Simulation summary

Q: What does r2SCAN meta-GGA give for the (0001) facet of La2NiPd3Ga2 in P3m1 (Pd termination above Ga, Pd, La and Pd)?
A: The WF is 4.43 eV.

Task: estimate the r2SCAN meta-GGA result for the (101) facet of SrPdIn in Pnma (SrPd termination above Sr).
Answer: WF 2.71 eV

Q: What does r2SCAN meta-GGA give for the (110) surface of Hf3Ge in P42/n (ending in 2 Hf over HfGe)?
A: The WF is 3.51 eV.

Q: What does r2SCAN meta-GGA give for the (101) surface of MoSi2-type Hf2Cu in I4/mmm (ending in half a plane of Cu over Hf)?
A: The WF is 3.83 eV.

Task: estimate the r2SCAN meta-GGA result for the (110) facet of CeIr2 in Fd-3m (CeIr termination above Ir).
Answer: WF 2.97 eV

Task: estimate the r2SCAN+rVV10 result for the (101) facet of BiIn2S4 in Imma (In termination above In and 4 S).
Answer: WF 5.18 eV

Task: estimate the r2SCAN meta-GGA result for the (001) facet of Sc3ZrCu4 in P4/mmm (Cu termination above Sc, Cu, Sc, Cu and Zr).
Answer: WF 4.25 eV

Task: estimate the r2SCAN meta-GGA result for the (111) surface of TbCu4Au in F-43m (ending in 3 Cu over Au).
Answer: WF 4.25 eV

Q: What does r2SCAN meta-GGA give for the (100) facet of Ti6Ir7Al16 in Fm-3m (4 Al termination above Ti)?
A: The WF is 4.20 eV.

Task: estimate the r2SCAN meta-GGA result for the (001) facet of Ba3BiO6 in P2_1/c (O termination above O and 2 Ba).
Answer: WF 4.00 eV

Task: estimate the r2SCAN meta-GGA result for the (010) surface of Zr3TiN in C2/m (ending in Zr over Zr).
Answer: WF 3.98 eV

Q: What does r2SCAN meta-GGA give for the (100) facet of C15 SrPt2 (2 Pt termination above Sr)?
A: The WF is 4.23 eV.

Q: What does r2SCAN meta-GGA give for the (111) facet of L21 Co2TiGa (Ti termination above Co)?
A: The WF is 3.12 eV.

Q: What does r2SCAN meta-GGA give for the (011) facet of Zr5Pd9P7 in Amm2 (Zr termination above PdP (out of ZrPdP) and P)?
A: The WF is 3.61 eV.

Task: estimate the r2SCAN meta-GGA result for the (102) facet of MnGaSe3 in Pnma (Se termination above Se).
Answer: WF 5.29 eV

Task: estimate the r2SCAN meta-GGA result for the (1-10) surface of Ca8Al3 in P-1 (ending in Ca over Ca and Ca2Al2).
Answer: WF 3.12 eV

Q: What does r2SCAN meta-GGA give for the (011) facet of TbCoC2 in Amm2 (a half-occupied layer of Tb termination above C)?
A: The WF is 2.44 eV.

Task: estimate the r2SCAN meta-GGA result for the (111) facet of B2 ScIr in Pm-3m (Ir termination above Sc).
Answer: WF 4.42 eV

Q: What does r2SCAN meta-GGA give for the (001) facet of La12YSn3 in P4/mmm (LaY termination above 2 La)?
A: The WF is 2.81 eV.

Q: What does r2SCAN meta-GGA give for the (11-21) facet of LaAg3Al2 in P6/mmm (LaAg2Al2 termination above Ag)?
A: The WF is 3.65 eV.

Q: What does r2SCAN meta-GGA give for the (110) surface of Zr2Au2In in P4/mbm (ending in Zr over Au)?
A: The WF is 3.81 eV.

Q: What does r2SCAN meta-GGA give for the (100) facet of TiNbFe4 in F-43m (a half-occupied layer of Ti termination above 2 Fe)?
A: The WF is 4.04 eV.

Task: estimate the r2SCAN meta-GGA result for the (001) facet of K2CdPb in Cmcm (Cd termination above K2Pb).
Answer: WF 3.27 eV

Q: What does r2SCAN meta-GGA give for the (010) facet of V2PdPt3 in Pmm2 (VPdPt termination above VPt2)?
A: The WF is 4.62 eV.

Q: What does r2SCAN meta-GGA give for the (011) facet of Y4RhPd3 in Pmm2 (Y termination above Pd and Rh)?
A: The WF is 3.38 eV.

Q: What does r2SCAN meta-GGA give for the (110) facet of ordered Zr0.125Ti0.875N in Fm-3m (Ti4N4 termination above ZrTi3N4)?
A: The WF is 3.07 eV.

Q: What does r2SCAN+rVV10 give for the (10-11) facet of Ce3TiSb5 in P6_3/mcm (CeSb termination above Sb)?
A: The WF is 3.77 eV.

Task: estimate the r2SCAN meta-GGA result for the (100) facet of L12 TiAl3 (TiAl termination above 2 Al).
Answer: WF 4.25 eV

Task: estimate the r2SCAN+rVV10 result for the (010) facet of Ba3LaTe4 in Cmmm (BaLaTe2 termination above Te).
Answer: WF 2.51 eV

Task: estimate the r2SCAN meta-GGA result for the (001) facet of ruthenarsenite (RuAs) (As termination above Ru).
Answer: WF 5.05 eV

Task: estimate the r2SCAN meta-GGA result for the (010) facet of CoGeTe in Pbca (Ge termination above Co).
Answer: WF 4.78 eV

Q: What does r2SCAN meta-GGA give for the (103) facet of LaMnNiGe2 in I-4m2 (Mn termination above Ge)?
A: The WF is 3.56 eV.